gaseous As(NEt2)2(OH), name: bis(diethylamino)(hydroxy)arsine by ωB97X-D3(BJ) → charge on the As atom from Hirshfeld population analysis (HPA) 0.35 e, least positive Hirshfeld charge on one diethylamido ligand -0.10 e, most positive Hirshfeld charge on one diethylamido ligand -0.08 e, Hirshfeld charge on the OH ligand -0.17 e